DFT results

When TiNb₅C₆ in C2/m, monoclinic is calculated with HSE06 (remark: doubtful: it includes the strain energy of another functional's geometry), the energy of formation is -0.8 eV/atom.
When PtPd₃Ti₄ in Fmm2, orthorhombic is calculated with PBEsol, the energy of formation is -0.7 eV/atom.
When MnCrV₂ in Fm3̄m, cubic is calculated with vdW-DF2 (remark: doubtful: it includes the strain energy of another functional's geometry), the energy of formation is -0.2 eV/atom.
We ran PET-OMat-S (machine-learned potential) on InAg₃LiBa₂Ge₃ in P4̄m2, tetragonal and found that its energy of formation is -0.3 eV/atom.
We ran PBEsol on Nb₂Ti₂CN₃ in C2/m, monoclinic and found that its energy of formation is -1.4 eV/atom.
When Ga₆CoBa in P4/mmm, tetragonal is calculated with PET-OMat-S (machine-learned potential), the energy of formation is -0.3 eV/atom.
We ran LDA on Mg2Ir2Li3Zn in C222 (remark: doubtful: it includes the strain energy of another functional's geometry) and found that its energy of formation is -0.2 eV/atom.
When Ni₃Pd₂GeSi₃ in Amm2, orthorhombic is calculated with r2SCAN (remark: doubtful: it includes the strain energy of another functional's geometry), the energy of formation is -0.3 eV/atom.